Calculated properties

Q: What does PBEsol give for Be (P6_3/mmc) (in tension along [10-10], other stresses relaxed) (remark: the same calculation in r2SCAN missed its lab check)?
A: The ideal tensile strength σ_ideal at the first Cauchy stress maximum is 31.7 GPa.

Q: What does r²SCAN give for ZrSi2 (Cmcm) (C49 structure, axes c < a < b, in tension along [001], other stresses relaxed) (remark: this method missed its lab check; in r2SCAN an instability sets in before the peak)?
A: The ideal tensile strength σ_ideal at the first Cauchy stress maximum is 28.4 GPa and the ideal strength to Young's modulus ratio is 0.111.

Q: What does PBEsol give for interstitial C at the Σ5 (210)[001] symmetric tilt grain boundary in fcc Cu (one C atom per 0.14 nm² of boundary, pulled along its normal at 0 K with the lateral lattice held, 30-site bicrystal 3.6 Å across at its narrowest with boundaries 12 Å apart) (remark: not checked against measurements; usually a few % past an instability)?
A: The highest normal stress reached in ideal tensile deformation is 23.0 GPa.

Q: What does PBEsol give for Ni2Si (Pnma) (Co2Si-type structure, axes b < a < c, in tension along [100], other stresses relaxed) (remark: the same calculation in r2SCAN missed its lab check)?
A: The ideal tensile strength σ_ideal at the first Cauchy stress maximum is 5.95 GPa.

Q: What does PBEsol give for PtCoO2 (R-3m) (delafossite structure, in tension along [10-10], other stresses relaxed) (remark: the same calculation in r2SCAN missed its lab check)?
A: The ideal tensile strength σ_ideal at the first Cauchy stress maximum is 32.4 GPa.

Task: estimate the r²SCAN result for TiO2 (P4_2/mnm) (rutile-type structure, in tension along [110], other stresses relaxed) (remark: this method missed its lab check; in r2SCAN an instability sets in before the peak).
Answer: ideal tensile strength σ_ideal at the first Cauchy stress maximum 30.0 GPa and ideal strength to Young's modulus ratio 0.071

Task: estimate the PBEsol result for the Σ5 (310)[001] symmetric tilt grain boundary in CsCl-type NiAl (pulled along its normal at 0 K with the lateral lattice held, 112-site bicrystal 5.7 Å across at its narrowest with boundaries 13 Å apart, 450 eV cutoff) (remark: not checked against measurements; usually a few % past an instability).
Answer: highest normal stress reached in ideal tensile deformation 21.1 GPa

Task: estimate the RPBE result for CoAl (Pm-3m) (under a constant hydrostatic tension of 2 GPa, in tension along [111], other stresses relaxed, stress and strain counted from the hydrostatic state) (remark: not checked against measurements).
Answer: ideal tensile strength σ_ideal at the first Cauchy stress maximum 24.5 GPa and ε_eng at peak tensile stress 25 %